Within r2SCAN+rVV10//rev-vdW-DF2, the reaction CH3OH* → CH2OH* + H* on Ru(10-15) precovered with 1.8 (Cp) per nm² (1.69 nm² cell) (remark: the same calculation in rev-vdW-DF2 missed its lab check on clean surfaces' barriers; the barrier may be too high, as the path starts above the reactants' lowest state; any barrier to entering the layer is left out) is found to have a transition-state level on the energy profile, with the gas-phase reactant as zero of -0.33 eV.